Calculated properties

Task: estimate the DFT-PBE result for a two-dimensional structure of Bi2S3 (uniaxial strain of +1.5% parallel to the shortest primitive vector).
Answer: effective mass of electrons 0.15 m₀